With WC, we obtain for LiBeAs (P4/nmm, #129) a computed lowest direct band-gap energy E<sub>dir</sub> of 1.426 eV. With PBE, we obtain for CuGeO<sub>2</sub> (P4/nmm, #129) (under 2.5 GPa pressure) a lattice parameter a of 3.761 Å, a c of 7.989 Å, a volumetric mass density of 4.943 g/cc, a mean nearest-neighbour distance of 2.033 Å, a shortest Cu–neighbor distance in the first coordination shell of 1.957 Å and a longest Cu bond length in the first coordination shell of 1.957 Å. With r²SCAN, we obtain for TiMoTe<sub>4</sub> (P-6m2, #187) a D(E) averaged from about 0.2 eV below to about 0.2 eV above E<sub>F</sub> of 0.224 states/eV per atom. With AM05, we obtain for tetragonal perovskite BaTiO<sub>3</sub> (under 8 GPa pressure) a min. optical phonon freq. at Γ (imag. as negative) of -79.42 cm⁻¹. With GW (G0W0@PBE), we obtain for wurtzite AlP (uniaxial strain ε = +2% along [1-100]) a computed electronic band gap of 2.55 eV. As measured, unstrained AlP (adamantine, F-43m) has a band gap of 2.41 eV (300 K). Calculations on Ge<sub>5</sub>C<sub>3</sub> (P-43m, #215) (uniaxial strain ε = -2% along [001]) with GFN1-xTB (tight binding) yield a min. optical phonon freq. at Γ (imag. as negative) of 112.2 cm⁻¹. With PBE, we obtain for LaAgOSe (P3m1, #156) a volumetric mass density of 5.940 g/cc, a mean nearest-neighbour distance of 2.478 Å, a lattice parameter a of 4.239 Å, a c of 6.141 Å and a Se-site bond length averaged over the 3 nearest neighbours of 2.539 Å. Calculations on VPt3 (Pm-3m) (on the lattice of VZn3) with PBE yield a net magnetization of 0.31 Bohr magnetons per atom. Experimentally, unstrained VPt3 (Cu3Au type, Pm-3m) has a saturation moment per atom of 0.0253 μB (atomically ordered). Calculations on CdMnSe2 (C2/m) (+1% biaxial strain in the (010) plane, other dimensions held) with PBEsol yield a net magnetization of 0.00 Bohr magnetons per atom. Calculations on Nb<sub>3</sub>Mo<sub>3</sub>AgAl (Pmm2, #25) with PET-OMat-S (machine-learned potential) yield a heat of formation of 0.05 eV atom⁻¹. With rVV10, we obtain for TiMo<sub>3</sub>Te<sub>8</sub> (P-6m2, #187) a lattice parameter a of 3.642 Å, a c of 28.20 Å, a volumetric mass density of 6.951 g/cc and a mean nearest-neighbour distance of 2.777 Å. Calculations on AgNi<sub>2</sub>Al (P3m1, #156) (ε<sub>biax</sub> = -3.6% in the (10-10) plane, all other strains zero) with PBE yield a mean nearest-neighbour distance of 2.460 Å, a shortest Al–neighbor distance in the first coordination shell of 2.385 Å and a longest Al bond length in the first coordination shell of 2.730 Å. With GLLB-SC, we obtain for ordered Sn<sub>0.5</sub>Si<sub>0.5</sub>O<sub>2</sub> (Cmmm, #65) a computed lowest direct band-gap energy E<sub>dir</sub> of 4.514 eV. With HSEsol, we obtain for ordered Sn<sub>0.2</sub>Si<sub>0.8</sub>C (I-4m2, #119) (under 10 GPa pressure) a computed lowest direct band-gap energy E<sub>dir</sub> of 1.984 eV. With RPBE, we obtain for hcp Fe (P63/mmc) (+1.12% shear strain between [1-100] and [11-20]) a D(E) averaged from about 0.2 eV below to about 0.2 eV above E<sub>F</sub> of 1.325 states/eV per atom, a mean magnitude of the group velocity on the Fermi surface of 3.445 10⁵ m/s, a strain energy E<sub>s</sub> of 0.706 meV per atom and a shear component of the stress tensor of 1.913 GPa. Calculations on ScBN<sub>2</sub> (P3m1, #156) with LDA (remark: doubtful: it includes the strain energy of another functional's geometry) yield a heat of formation of -0.93 eV atom⁻¹. With PET-OMAD-S (machine-learned potential), we obtain for NaScSTe (P2<sub>1</sub>/m, #11) (ordering with Pm symmetry, 56% of pairs unlike) a total energy with respect to the R3m configuration with 33% unlike-atom pairs of -3.990 meV per atom. Calculations on Li<sub>2</sub>In<sub>2</sub>SSe<sub>3</sub> (C2, #5) with MACE-MPA-0 (machine-learned potential) yield a B<sub>0</sub> of 31 GPa. With PBEsol, we obtain for La<sub>2</sub>TiFeO<sub>6</sub> (Fm-3m, #225) a net magnetization of 0.40 Bohr magnetons per atom. Calculations on cubic WO<sub>3</sub> with PBE yield a computed electronic band gap of 0.63 eV. Experimentally, WO3 (P21/c) has a band gap of 2.75 eV (crystalline). Calculations on GaAl<sub>2</sub>P<sub>3</sub> (P3m1, #156) (ε<sub>biax</sub> = -2.4% in the (0001) plane, all other strains zero) with LDA yield a mean nearest-neighbour distance of 2.306 Å, a shortest Al–neighbor distance in the first coordination shell of 2.306 Å and a longest Al bond length in the first coordination shell of 2.330 Å. Calculations on K<sub>2</sub>NaGaP<sub>2</sub> (Ibam, #72) (uniaxial strain ε = -1.5% along [010]) with revPBE yield a CBM effective mass of 0.19 m_e. With PBEsol, we obtain for AuCuSn2 (P-3m1) (-3.6% uniaxial strain along [0001]) a computed electronic band gap of 0.00 eV. With PBE, we obtain for Nb2C (Pnma) (-0.8% uniaxial strain along [010]) a D(E) averaged from about 0.4 eV below to about 0.4 eV above E<sub>F</sub> of 0.425 states/eV per atom. With PBE+D3(BJ), we obtain for K<sub>5</sub>AuCO (R3m, #160) (remark: doubtful: it includes the strain energy of another functional's geometry) a heat of formation of 0.05 eV atom⁻¹. Calculations on Na<sub>2</sub>LiBiO<sub>4</sub> (P-6m2, #187) with revPBE (remark: doubtful) yield a D(E) averaged from about 0.2 eV below to about 0.2 eV above E<sub>F</sub> of 0.459 states/eV per atom. Calculations on RuCo<sub>3</sub>Ge<sub>2</sub>Si<sub>2</sub> (Cm, #8) (-1% biaxial strain parallel to (001)) with MACE-MPA-0 (machine-learned potential) yield a mean atomic volume of 13.1 A^3/atom. Calculations on Sn5C4Ge (R3m) (at 10 GPa) with r²SCAN yield a mean atomic volume of 16.9 A^3/atom. With PET-MAD-S 1.6 (machine-learned potential), we obtain for ZrTi<sub>3</sub>Nb<sub>2</sub>N<sub>6</sub> (P4/mmm, #123) (+4.5% strain along the [100] axis, no transverse cell relaxation) a strain energy E<sub>s</sub> of 24.67 meV per atom and a uniaxial stress (+ tensile, − compressive) of 16.06 GPa. With r2SCAN+D3(BJ), we obtain for InB<sub>3</sub>N<sub>3</sub>P (Pmm2, #25) a CBM effective mass of 0.57 m_e. With PBEsol, we obtain for ZnS (P6<sub>3</sub>/mmc, #194) a Voigt–Reuss–Hill shear modulus of 13.80 GPa, a Young's modulus (Voigt–Reuss–Hill average) of 39.55 GPa and a ΔE relative to P63mc (form 1) of 293.5 meV per atom. In the lab, ZnS (phase not stated) shows a Young's modulus of 74 GPa (standard grade). In the lab, ZnS (sphalerite, F-43m) shows a shear modulus of 31.5 GPa (298 K). Calculations on Hg₂AsBr (P3m1, trigonal) with PET-MAD-S 1.6 (machine-learned potential) yield a mean atomic volume of 32.0 A^3/atom.